Q: What does HSE06 give for a (11-20)-oriented hexagonal La2AuZnSi2 surface (P-6m2) (4.3 Å slab)?
A: The theoretical energy band gap is 0.00 eV.

Task: estimate the HSE06 result for a (100)-oriented tetragonal BaFeP surface (P4/nmm) (5.7 Å slab).
Answer: theoretical energy band gap 0.00 eV

Task: estimate the HISS result for a (001)-oriented orthorhombic TaCo2B4 surface (Immm) (18.5 Å slab).
Answer: theoretical energy band gap 0.00 eV

Q: What does HSE06 give for a (110)-oriented tetragonal CoSn4 surface (I4_1/acd) (6.5 Å slab)?
A: The theoretical energy band gap is 0.00 eV.

Q: What does HSE06 give for tetragonal Sc5ZrAu4 (P4/mmm)?
A: The theoretical energy band gap is 0.00 eV.

Task: estimate the HSE06 result for AgRh3Ni3Pt2 (Cm).
Answer: theoretical energy band gap 0.00 eV

Q: What does HISS give for a (0001)-oriented rhombohedral Pd3Te2 surface (R32) (10.6 Å slab)?
A: The theoretical energy band gap is 0.00 eV.

Q: What does HSE06 give for a (110)-oriented tetragonal Ta2W2VC5 surface (I4/mmm) (6.5 Å slab)?
A: The theoretical energy band gap is 0.00 eV.

Q: What does HSE06 give for Nb8Mn3Fe5 (Pm-3m)?
A: The theoretical energy band gap is 0.00 eV.

Task: estimate the HSE06 result for hexagonal ordered Ba0.5Ca0.5P (P-6m2).
Answer: theoretical energy band gap 0.95 eV

Q: What does PBEsol give for the (110) surface of Zr2AsN (P4/mmm) (7.6 Å film)?
A: The theoretical energy band gap is 0.00 eV.

Q: What does HSE06 give for the (100) surface of HfZrGa2 (I-4m2) (9.6 Å film)?
A: The theoretical energy band gap is 0.00 eV.